Computed values

* methylated a-SiO2 (SiOCH model) with 2.8 Si-CH3 and 1.4 OH per nm², reaction O-H* + Ru(EtCp)2 → O-Ru(EtCp)* + EtCpH (Ru(EtCp)2 = bis(ethylcyclopentadienyl)ruthenium) at a full inhibitor layer of hexamethyldisilazane (bound by SiMe3(NHSiMe3) + H* → SiC3H9* + SiC3H11N; 0.7 per nm²), A = 1.45 nm², P = 10 Pa: transition-state theory on ωB97M-V//r²SCAN+rVV10 (remark: not checked against measurements; one patch of a glass that a learned potential made; the slab may have a lower form; with estimated vibrations) activation energy of the reaction from the adsorbed state, from the local Arrhenius slope at 250 °C 2.64 eV, log10 of the rate constant from the adsorbed state in s⁻¹ at 250 °C -12.3, log10 of the reverse rate constant in s⁻¹ at 250 °C 6.4, E_a,des of the gaseous product at 250 °C (Arrhenius) 1.37 eV, log10 k in s⁻¹ for the product desorption step at 250 °C 6.1, log10 of the reactive sticking probability at 250 °C -24.1
* elementary step CF3C(O)2CHC(CF3)O* + * → CHC(CF3)O* + CF3C(O)O* on Ir(211): rev-vdW-DF2 breaking C–C bond length in the transition state 2.01 Å, magnitude of the TS imaginary frequency with the slab atoms held fixed 372 cm⁻¹, net charge on the adsorbate at the saddle point (Bader partitioning) -1.20 e, zero-point vibrational energy correction to the forward reaction barrier -0.02 eV
* O + Ni system (two neutral atoms in free space), lowest-energy electronic solution found, interaction potential in units of the bare nucleus–nucleus Coulomb energy: scalar-relativistic r²SCAN (remark: not checked against measurements) interatomic screening function at 0.125 Å separation 0.417, interatomic screening function at 0.15 Å separation 0.361, interatomic screening function at 0.2 Å separation 0.273, interatomic screening function at 0.25 Å separation 0.211, interatomic screening function at 0.3 Å separation 0.169, interatomic screening function at 0.35 Å separation 0.137
* interstitial O in amorphous In-Zn oxide (In:Zn = 1:3), at a site where it rests at charge 0 as a peroxide ion, with O bonded to Zn at 1.98 Å, Zn at 2.04 Å, Zn at 2.42 Å, and O bonded to Zn at 1.98 Å, Zn at 2.04 Å, Fermi level at the conduction band minimum, against ½O2: HSE06 (remark: a learned potential made the glass; not checked against measurements, and a related check on crystals missed; a single hole may be bound too weakly; one site in one model) charged-state formation energy (q = -1) 1.06 eV
* ruthenium interstitial in amorphous Hf2Si2O5N2, charge +4, Fermi level at the gap centre, ⟨lowest-energy site⟩ averaged over the simulation cells: HSE06 on r²SCAN geometries (remark: not checked against measurements; a learned potential made the glass) solution energy (atomic Ru reference) -0.24 eV
* amorphous multicomponent oxide with In, Ga and Zn cations in a mole ratio of 1:4:1, O atom (of a hydroxyl; neighbours Ga at 2.01 Å (which has 5 O), Ga at 2.11 Å (6 O), In at 2.25 Å (5 O); H at 0.991 Å; 0.99 Å from the defect) at an O vacancy holding two H (charge +2; as one H on metal and a hydroxyl; the missing O was bonded to 3 Ga; nearest metals Ga at 1.8 Å, Ga at 2.4 Å, Ga at 2.8 Å, Ga at 2.9 Å and Ga at 3.1 Å): r2SCAN (remark: such values missed their lab check; a learned potential made the glass) ¹⁷O quadrupole coupling C_Q (eQV_zz/h) -3.94 MHz, electric-field-gradient (EFG) asymmetry η 0.65
* clean InN(10-10), reaction Mg(C5H5)2(g) → MgC5H5* + C5H5* (dissociative adsorption; MgC5H5 goes to the N atom and C5H5 to the In atom) at two bonded surface atoms (bare In and bare N), 1.61 nm² cell: rev-vdW-DF2//r²SCAN+rVV10 (remark: not checked against measurements) reaction energy relative to the separated reactants -2.40 eV
* metal–ferroelectric–metal stack (P4mm BaTiO3 (001) film, TiC (001) electrodes, short-circuited), 16 cation planes thick, ending in TiO2 below and BaO above, rock-salt TiC strained to fit the film, abrupt single-domain model: RPBE on r²SCAN+rVV10 geometries (remark: not checked against measurements; the electrode is strained by up to 8.2%; a band edge may be pinned at the Fermi level; sensitive to the k-mesh; carriers spilled into the film in r2SCAN+rVV10, so barriers and fields reflect a pinned band edge, not the interface) ΔΦ_Bn (mean of top and bottom interfaces, up minus down polarization) 0.61 eV
* non-crystalline Al2O3 with 7.2 surface OH groups per square nanometer, MoOF4 adsorbed, A = 1.11 nm², P = 10 Pa: transition-state theory on HSE06-D3(BJ)//r²SCAN+rVV10 (remark: not checked against measurements; one patch of a glass that a learned potential made; the reference surface relaxed to a lower form; the slab has a lower form) log10 of the equilibrium fractional coverage of the molecular (non-dissociated) precursor state at 250 °C, ignoring its reactions 0.0
* gas-phase reaction AlBrCl2 → AlCl2 + Br: rev-vdW-DF2//PBE0-D3(BJ) (remark: not checked against measurements) Δ_rH(298 K) 391.1 kJ/mol
* Al- and Ta-codoped o-HfO2 (Pca2₁), Al at 12.5% and Ta at 12.5% of the cation sublattice, stress-free, one SQS (Hf24Al4Ta4O64), homogeneous switching, polar layers become spacers and spacers become polar: LDA (remark: not checked against measurements) energy barrier for polarization reversal 53.1 meV per formula unit, reaction energy of polarization switching, E_final − E_initial, without dopant rearrangement 10.4 meV per formula unit, spontaneous polarisation along c, taken as half the switched charge 47.5 μC cm⁻²
* Cl substituting for Co at the Σ3 (112)[1-10] symmetric tilt grain boundary in fluorite CoSi2, 0.96 solute atoms/nm²: LAK + Landauer transport (remark: the same calculation in r2SCAN missed its lab check on pure metals' clean boundaries; may not be converged) segregation-induced change in GB specific resistance 0.33 fΩ m², specific resistance 2.13 fΩ m², average electron reflection coefficient 63.2 %, ballistic Landauer conductance per unit area 0.2965 ×10¹⁵ S/m²